First-principles data

formula & space group & system & functional & remark & result \\
\hline
tantalum vanadium carbide Ta₂VC₂ & R-3m & - & HISS+SOC & - & DOS near E_F (about ±0.2 eV) 0.255 states/eV per atom \\
SrAg2Te2 & P-3m1 & (10-11) surface, 10.6 Å film & HSE06 & - & IP 4.79 eV \\
BiGaSe3 & P21/m & (010) surface, 15.6 Å film & HSE06 & doubtful: the cells may differ in a second way, such as a distortion that only some of them made, so their differences needn't come from the stated change & computed VBM–CBM gap 1.55 eV \\
TiTaMoRu & F-43m & neutral Ta-on-Ti antisite, 32-atom cell & PBEsol & - & DOS near E_F (about ±0.4 eV) 0.622 states/eV per atom \\
potassium cerium selenide KCeSe₄ & P4/nbm & - & r2SCAN & - & maximum spin magnetic moment on a single atom 0.888 μB \\
γ-TiAl & P4/mmm & Rh substituting for Ti, 25% Rh & r2SCAN & - & a 2.777 angstrom; lattice parameter c 4.009 angstrom; mean dopant–neighbour distance over the 12 closest atoms 2.796 angstrom; volumetric strain based on volume per atom -3.742 % \\
indium aluminum phosphide In₂Al₃P₅ & I-4m2 & S-for-P substitution (SP) (next to 4 In), 1 out of 25 & r2SCAN+D3(BJ)-ATM & - & substitution energy 0.27 eV \\
Ti-W-Pt-Al compound TiWPt₂Al₄ & Pmm2 & Pb-for-Al substitution (PbAl) (site 2 of 4), 1 out of 16 & r2SCAN & - & DOS near E_F (about ±0.4 eV) 0.505 states/eV per atom \\
Mg-Pd-Sn compound Mg₄Pd₂Sn₅ & P2/m & Sb-for-Sn substitution (SbSn) (site 2 of 3), 1 out of 15 & MS2 & doubtful: it includes the strain energy of another functional's geometry & substitution energy 0.07 eV \\
zirconium zinc carbide Zr₂ZnC & - & slab model of the (001) surface, about 9 Å thick, orientation given in the ordered crystal's axes, with mercury in place of the outermost zinc & SG4 & - & DOS near E_F (about ±0.2 eV) 0.577 states/eV per atom \\
Y-Ag-Bi compound YAg₉Bi₂ & P-1 & neutral Ag-site vacancy (VAg) (site 3 of 3), periodic cell with 36 atoms & PBEsol & - & DOS near E_F (about ±0.4 eV) 0.453 states/eV per atom \\
Ag-Cu-Al compound Ag₂CuAl₂ & Imm2 & (010) surface, 3.8 Å thick film & r2SCAN & - & E_vac − E_F 4.08 eV \\